Calculated properties

formula  system  method  remark  result
bare β-Mo2N(001)  recoil ejection of Mo from the surface, outward normal impulse on the molybdenum atom, bound to the surface via 2 nitrogen neighbors and recessed 0.43 Å from the highest atom, 1.44 nm² simulation cell at 0 K  r2SCAN molecular dynamics  not checked against measurements  estimated final outward KE of ejected Mo following a recoil of 7.835 eV 0.35 eV; estimated final outward KE of ejected Mo following a recoil of 10.93 eV 3.31 eV
surface obtained by adding 4.8 S atoms per nm² to bare Mo(110)  recoil ejection of Mo from the surface, outward kick perpendicular to the surface on the Mo atom (10 Mo-Mo plus 1 Mo-S surface bonds, 1.83 Å below the top atom), 0.84 nm² supercell at 0 K  r2SCAN molecular dynamics  not checked against measurements  estimated final outward KE of ejected Mo following a recoil of 7.765 eV 0.12 eV; estimated final outward KE of ejected Mo following a recoil of 8.237 eV 0.63 eV; estimated final outward KE of ejected Mo following a recoil of 10.26 eV 2.54 eV